Simulation summary

antipolar o-ZrO2 (100) film (Pbca, freestanding, 6 cation layers thick), Miller indices referred to a 10.1 × 5.3 × 5.1 Å cell, 4 H2O adsorbed per 27 Å² surface cell on each side by HSE06 on r²SCAN+rVV10 geometries (remark: the same calculation in r2SCAN+rVV10 missed its lab check) => surface energy (mean of both faces, relative to the crystal and free H2O at 0 K) -0.64 J/m2, energy change from the bare film (per H2O taken up, negative if favorable) -1.000 eV